{"formula": "HfSSe", "sg": "No. 156", "xc": "PBE+D3(BJ)", "K0 [GPa]": 37}
{"formula": "Li3AuCl4", "sg": "No. 139", "xc": "LDA (VWN)", "density of states within about 0.2 eV of the Fermi energy [states/eV per atom]": 0.087}